First-principles data

When an O atom (neighbours Ga at 1.91 Å (which has 5 O), Zn at 2.01 Å (4 O), Zn at 2.03 Å (4 O), Zn at 2.19 Å (5 O)) in low-density amorphous structure of InGaZnO4 at 5.53 grams per cubic centimetre (melt-quench model no. 5, without defects) is calculated with HSE06 ΔSCF on r²SCAN geometries (remark: not checked against measurements; a learned potential made the glass), the O 1s chemical shift in binding energy, referenced to the average of all O sites in the defect-free film is 0.11 eV.